Calculated properties

compound, symmetry, functional, ΔH_f [eV/atom]
AsP2S6, "P-31m, trigonal", rev-vdW-DF2, -0.14
Rb2Tl4TaNbSe8, "P-42m, tetragonal", GGA-PBEsol, -0.71